Computed values

YAl₃N₄ (space group #8), As-on-N substitution (As_{N}), alloy with ordered site occupancy, 2a crystallographic site with 4 adjacent aluminum atoms, 2.02 Å away on average; DFT-HSE06; nearest-neighbour distance dNN of As (neighbour: Al), charge 0 2.42 Å; off-centre displacement of the As atom at charge 0 0.18 Å